Computed values

GGA-PBE predicts that an ultrathin sheet of Al4Ta3NbTe16 (remark: doubtful: it includes the strain energy of another functional's geometry) has a mixing enthalpy ΔH_mix with respect to AlNbTe4 and AlTaTe4 in the same 2D structure of -0.259 meV per atom.